With r2SCAN+D4+SOC, we obtain for the (0 1 0) face of Ga2InP2Sb (Cm) (8.2 Å film) a valence band maximum below the vacuum level of 5.28 eV.

Calculations on the (0 1 0) face of ordered Rb0.2Na0.8I (C2/m) (9.3 Å film) with r²SCAN yield a valence band maximum below the vacuum level of 5.79 eV.

With HSE06, we obtain for the (001) surface of CrAsSe (P213) (9.0 Å film) a valence band maximum below the vacuum level of 5.35 eV.

Calculations on the (010) surface of LiLa2SbO6 (P21/c) (8.6 Å film) with r²SCAN yield a valence band maximum below the vacuum level of 5.87 eV.

With r²SCAN, we obtain for the (0 0 1) face of NbO4Rh (P2/c) (10.2 Å film) a valence band maximum below the vacuum level of 6.12 eV.

Calculations on the (11-20) face of LiPSr (P63/mmc) (8.7 Å film) with HSE06 yield a valence band maximum below the vacuum level of 3.58 eV.

Calculations on the (1 0 0) face of CsGdTe4 (P4/nbm) (13.5 Å film) with r²SCAN yield a valence band maximum below the vacuum level of 4.63 eV.

With PBEsol, we obtain for the (0 1 0) face of aluminum telluride (Al2Te3) (Cc) (19.0 Å film) a valence band maximum below the vacuum level of 5.07 eV.

Calculations on a sheet of CoAsO4 (C2/m) (4 layers) with r²SCAN yield a valence band maximum below the vacuum level of 7.77 eV.

With r²SCAN, we obtain for the (101) surface of tetragonal YNbO4 (I41/a) (4.7 Å film) a valence band maximum below the vacuum level of 5.98 eV.

With HSEsol, we obtain for the (0 0 1) face of BeF3Rb (P212121) (12.5 Å film) a valence band maximum below the vacuum level of 8.86 eV.

Calculations on the (1 1 0) face of CdMg2N2 (I4/mmm) (4.4 Å film) with PBEsol yield a valence band maximum below the vacuum level of 4.28 eV.

Calculations on the (1 0 0) face of Br2Cl2MgRb2 (I4/mmm) (7.5 Å film) with TASK yield a valence band maximum below the vacuum level of 5.88 eV.

Calculations on the (010) surface of Cu2HgSiSeTe3 (Cm) (4.3 Å film) with LDA (remark: doubtful: the cells may differ in a second way, such as a distortion that only some of them made, so their differences needn't come from the stated change) yield a valence band maximum below the vacuum level of 5.32 eV.

Calculations on the (1 0 0) face of BPSe4 (I-4) (11.2 Å film) with r2SCAN+rVV10 yield a valence band maximum below the vacuum level of 5.51 eV.

Calculations on the (1 0 0) face of CaNi2O5 (Pmmn) (3.6 Å film) with r²SCAN yield a valence band maximum below the vacuum level of 5.54 eV.